an O vacancy with 2 N in place of 2 O beside it near the interface of amorphous HfO2 on amorphous In3GaZn2O8, 0.1 Å into the amorphous HfO2 from interface 1 / HSE06 hybrid DFT (remark: one site in one model; a metastable level; the glass itself may hold the carrier; the defect moves or rebonds away from this site; includes a wider rearrangement of the stack; this method missed its lab check) / Et − Ev (+1/0), a-In₃GaZn₂O₈: 0.60 eV
O vacancy with 2 of its neighboring O swapped for 2 N, near the a-Al₂O₃/a-In₃GaZn₂O₈ interface, 0.4 Å into the amorphous In3GaZn2O8 from interface 1 / r2SCAN meta-GGA (remark: one site in one model; one charge is only metastable; the glass itself may hold the carrier; an unsure charge correction; the same calculation in HSE06 missed its lab check) / Et − Ev (+4/+3), a-In₃GaZn₂O₈: 1.31 eV